formula & space group & method & E_f [eV per atom] \\
\hline
K2ReH9 & P-62m & revPBE & -0.2 \\